{"compound": "wurtzite aluminum nitride", "space_group": "#186", "system": "defect pair of a Ti atom occupying an Al lattice site and a Mg atom occupying an Al lattice site (TiAl–MgAl), charge -1, spin 1/2, about Cs symmetry, nucleus: Al with 4 N at 1.85 to 1.90 Å, 3.18 Å from the atom with the most spin, mean of 2 alike", "method": "r2SCAN on HSE06 geometries", "²⁷Al nuclear quadrupole coupling constant (NQCC) [MHz]": 2.22, "net unpaired spin inside the atomic Voronoi polyhedron [electrons]": 0.006}
{"compound": "second intermediate in the aqueous cleavage of the Sc-O bond of Sc(OH)2(H2O)-OSi(OH)3 (a cluster model of a silicate of Sc) by HF2⁻", "system": "3 further explicit waters, etchant at 1 mol/L, a path on which the metal first binds the new group; at this point: with the bond whole and a new group other than water on the metal", "method": "ωB97M-V/SMD//B3LYP-D4", "Wiberg bond index (WBI) for the Sc-O bond to the departing group": 0.46, "net atomic charge of the scandium centre from intrinsic atomic orbitals [e]": 1.38, "leaving-oxygen IAO charge [e]": -1.03}
{"compound": "Ta(CH3)3Cl2 adsorbed on Al-terminated Al3Ta(110) precovered with 17.9 Ta per nm²", "system": "1.4 nm² cell", "method": "rev-vdW-DF2", "remark": "this method missed its lab check on clean surfaces; it may split as it lands", "chemisorption or physisorption energy (negative if bound) [eV]": -5.51}
{"compound": "rock-salt magnesium oxide", "system": "defect pair of a missing Mg atom and a Na atom occupying a Mg lattice site (VMg–NaMg), -1 charge state, total spin 1, close to C2v", "method": "DFT-HSE06", "spin population summed over all Mg atoms [electrons]": -0.02, "spin population summed over all Na atoms [electrons]": 0.00, "spin population summed over all O atoms [electrons]": 2.02}
{"compound": "amorphous Ta2O5 bearing 4.7 OH groups per square nanometer", "system": "Ta atom (in C8H20N2OTa; bonded to 2 N and O, and to O of the surface) of the adsorbed product of the step O-Ta(NtBu)(NEt2)2* + H2O → O-Ta(NtBu)(NEt2)(OH)* + HNEt2 (earlier: Ta(NtBu)(NEt2)3 binds at O-H and loses NEt2 as HNEt2), at a coverage of 0.79/nm²", "method": "r2SCAN ΔSCF on r2SCAN+rVV10 geometries", "remark": "not checked against measurements; one small patch, and a learned potential made the glass; the surface is metastable, as it has a lower form; the product may have lower forms; less sure for a transition metal in a compound", "core-level Ta 4f7/2 binding-energy shift (relative to Ta bonded to 4 N in gaseous Ta(NtBu)(NEt2)3) [eV]": 0.71, "initial-state part of the Ta 4f7/2 shift (relative to Ta bonded to 4 N in gaseous Ta(NtBu)(NEt2)3) [eV]": 1.22, "final-state (screening) part of the Ta 4f7/2 shift (relative to Ta bonded to 4 N in gaseous Ta(NtBu)(NEt2)3) [eV]": -0.51}
{"compound": "amorphous In-Ga oxide (In:Ga = 2:1)", "system": "In atom (bonded to 5 O at 2.09 to 2.17 Å), defect-free, quenched sample 5", "method": "LAK on r2SCAN geometries", "remark": "such values missed their lab check, which had only other elements; a learned potential made the glass", "indium-115 quadrupolar coupling C_Q [MHz]": -147}
{"compound": "GaAl7N8", "space_group": "#8", "system": "Gd atom occupying a Ga lattice site (GdGa), chemically ordered alloy, growth conditions giving the lowest formation energy, Δμ(Gd) = -2.37 eV, Δμ(Ga) = -0.03 eV with respect to elemental Gd and Ga", "method": "r2SCAN with HSE06 band edges", "remark": "not converged with the cell's size; the guest's 4f shell is frozen; not checked against measurements", "E_form at the VBM (q = 0) [eV]": 2.46, "E_form at the VBM (q = -1) [eV]": 8.26, "defect formation energy with E_F halfway between the VBM and CBM [eV]": 2.46}
{"compound": "Ge(100)(2×1)-F, one F atop each dimer atom", "system": "etch step (*Ge)GeF3 + Br(g) → *Ge• + GeBrF3(g) (Br• breaking the last Ge-Ge back bond; once the site has reacted with 2 F2), lateral cell area of 1.28 nm²", "method": "rev-vdW-DF2//r2SCAN+rVV10", "remark": "not checked against measurements; other bonds change too", "energy change on desorption of the gaseous product [eV]": 0.52}
{"compound": "interstitial H in amorphous In-Si oxide (In:Si = 14:1)", "method": "HSE06 (relaxed in HSE06)", "remark": "a learned potential made the glass; the activation energy is too high, to judge by measurements on In-Ga-Zn oxides", "spread (σ) between samples of the long-range migration energy barrier from the most stable site, charge +1 [eV]": 0.12}
{"compound": "bare hexagonal La2O3(0001)", "system": "Xe atom (bonded to La of the surface) of reacted XeF2 (split into Xe (on La) and 2 × F (on La)), coverage 0.83 per nm²", "method": "r2SCAN+rVV10", "remark": "other products may be lower", "d(Xe–La_surf) [Å]": 3.76, "height above the topmost non-hydrogen atom of the adsorbate-free surface [Å]": 2.8}
{"compound": "bare Al(111)", "system": "C atom (in CO; bonded to O, and to 3 Al of the surface) of the adsorbed product of the step Co(C5H5)(CO)* → Co(C5H5)* + CO* (earlier: CoCp(CO)2 dissociates at its bond to CO), coverage 0.91 per nm²", "method": "RPBE ΔSCF on r2SCAN+rVV10 geometries", "remark": "its lab check passed, but had no case like this; the product may have lower forms", "C 1s core-level binding energy (CLBE, Fermi-level reference, aligned to one measured peak) [eV]": 284.47}
{"compound": "TS1 structure on the aqueous-phase pathway for Sn–O scission of Sn(OH)3-OSn(OH)3 (a molecular model of SnO2) by the HF2⁻ anion", "system": "6 further explicit waters, etchant at 1 mol/L, a path on which the metal first binds the new group; at this point: Sn-F forms and H transfer", "method": "B3LYP-D4/C-PCM", "Sn–O distance to the leaving group [Å]": 2.140, "abs(ν_imag) [cm⁻¹]": 44, "internuclear distance of the nascent Sn–F bond [Å]": 3.236, "attack angle relative to the bond to the leaving group [°]": 87}
{"compound": "amorphous In-Ga-Zn oxide (In:Ga:Zn = 4:1:1)", "system": "O atom (bonded to 2 In and 1 Ga; 2.61 Å from the defect) at an O vacancy holding two H (charge 0; as two H on metals; the missing O was bonded to 4 In; nearest metals In at 2.1 Å, In at 2.2 Å, In at 2.3 Å, In at 2.4 Å and Ga at 3.2 Å)", "method": "DFT-r2SCAN", "remark": "not checked against measurements; a learned potential made the glass; with the core hole its sign may differ", "initial-state ΔBE(O 1s) vs. the O mean in the defect-free film [eV]": 0.28, "O 1s BE shift (initial state only, same atom, defective minus pristine) [eV]": -0.07}
{"compound": "OsAl", "space_group": "#221", "system": "Sn diffusion by exchange with a vacancy, substituting for Os, as a complex with a vacant Os site", "method": "RPBE on r2SCAN geometries", "remark": "not checked against measurements; an upper bound; activation energies built on it missed their lab check", "3D migration barrier [eV]": 2.93, "peak energy of the highest impurity–vacancy exchange step, measured from the most strongly bound impurity–vacancy pair [eV]": 1.47}
{"compound": "beta-gallium oxide", "system": "defect pair of an In atom occupying a Ga lattice site and a Fe atom occupying a Ga lattice site (InGa–FeGa), charge 0, spin 5/2, on the Ga site with 6 O at a mean 2.00 Å and the Ga site with 6 O at a mean 2.00 Å, about C1 symmetry, nucleus: O with 3 Ga at 1.86 to 2.09 Å and 1 Fe at 2.07 Å, 2.07 Å from the atom with the most spin", "method": "r2SCAN on HSE06 geometries", "remark": "in a test radical the isotropic part was over 25% off the all-electron value", "¹⁷O A_iso [MHz]": -11.3, "A_dip(¹⁷O) (A∥ = A_iso + 2A_dip) [MHz]": -3.14}
{"compound": "reaction Ru(tmm)(CO)3* → Ru(tmm)(CO)2* + CO* on Ru(0001) precovered with 7.5 CO per nm²", "system": "1.59 nm² cell, tmm: trimethylenemethane", "method": "harmonic transition-state theory on rev-vdW-DF2", "remark": "this method missed its lab check on clean surfaces' barriers; an earlier saddle may be higher; may be too fast, as any rise to the separated fragments isn't counted", "log10 k_f(200 °C) in s⁻¹": 12.7, "log10 k_f(300 °C) in s⁻¹": 12.8, "log10 k_f(400 °C) in s⁻¹": 12.8, "log10(reaction probability per collision from the gas) at 300 °C, site blocking by the layer ignored": 0.0}
{"compound": "MgZnO2", "space_group": "#26", "system": "Cu atom occupying a Mg lattice site (CuMg), ordered compound, μ_i set to the pure elements", "method": "r2SCAN with HSE06 band edges", "remark": "not checked against measurements", "defect formation energy with E_F halfway between the VBM and CBM [eV]": 5.02, "favored charge state for the Fermi level at the gap center [e]": 0.00}
{"compound": "monoclinic zirconia", "system": "Ta atom occupying a Zr lattice site (TaZr), spin state with total moment 0 μB for defect charge +1 and 1 μB for defect charge 0", "method": "DD-r2SCAN", "remark": "from an extrapolated curve; such barriers missed their lab check, and real ones can be far lower", "classical thermal barrier for electron capture from the 1D configuration-coordinate model, starting charge state +1 [eV]": 0.02}
{"compound": "N in place of O with additional H near the interface of amorphous SiO2 atop amorphous InGaZnO4 in model 2", "system": "a-InGaZnO4 side of interface 1, d = 6.4 Å", "method": "DFT-HSE06", "remark": "one site in one model; its depth differs with its charge", "spin-only total magnetic moment of the supercell, charge state +6 [Bohr magnetons]": 0.00}
{"compound": "wurtzite zinc oxide", "system": "Re atom occupying a Zn lattice site (ReZn), charge +2, spin 3/2, about Cs symmetry, nucleus: Re with 5 O at 1.92 to 2.09 Å, part of the defect and with the most spin", "method": "DD-PBE0 on HSE06 geometries", "net unpaired spin inside the atomic Voronoi polyhedron [electrons]": 2.232}
{"compound": "HfO2 (Pca2₁) doped with Ti at 12.5% of the cation sublattice", "system": "coherent with the (001) plane of the polar phase at -2% biaxial strain, in its own most stable orientation, one SQS supercell (Hf28Ti4O64)", "method": "DFT-r2SCAN", "remark": "not checked against measurements", "short lattice constant of the pseudocubic cell [Å]": 4.890, "intermediate pseudo-cubic cell parameter [Å]": 5.134, "longest cell edge in the pseudocubic setting [Å]": 5.259}
{"compound": "HfSiO4", "space_group": "I41/amd", "system": "B on Si's site next to Si on Hf's site, charge 0, spin 1/2, about C1 symmetry, nucleus: Hf with 8 O at 2.00 to 2.49 Å, 2.49 Å from the atom with the most spin", "method": "DFT-HSE06", "remark": "a lower, rearranged state exists", "net unpaired spin inside the atomic Voronoi polyhedron [electrons]": -0.010, "p contribution to the site's PAW-sphere spin magnetisation [electrons]": -0.001, "atomic d spin population ρ_d (PAW sphere) [electrons]": -0.009}
{"compound": "aminated monoclinic HfO2(001) covered with bridging NH2 (3.8 per nm²) and bridging OH (3.8 per nm²)", "system": "band of the umbrella of CH3 bonded to Si (3 modes per cell) at the reacting site after the step N-H* + SiMe3(NMe2) → N-SiMe3* + HNMe2, lateral cell size 1.1 nm²", "method": "r2SCAN+rVV10", "remark": "such values missed their lab check in r2SCAN+rVV10; the product may have lower forms", "intensity-weighted centroid of the harmonic frequencies [cm⁻¹]": 1260, "ν̃_harm with H replaced by ²H [cm⁻¹]": 994}
{"compound": "Si(100)-(2×1) with the dangling bond of each dimer atom saturated by H", "system": "band of the C-C stretch of CH3 bonded to C (the 3rd highest in wavenumber of 3 such; 2 modes per cell) at the reacting site after the step Si-H* + Mo(NtBu)2(NMe2)2 → Si-Mo(NtBu)2(NMe2)* + HNMe2, lateral cell size 1.2 nm²", "method": "r2SCAN+rVV10", "remark": "the product may have lower forms", "harmonic frequency ω of the band's lowest-frequency mode [cm⁻¹]": 813, "position of the band's highest-lying mode in the harmonic approximation [cm⁻¹]": 817}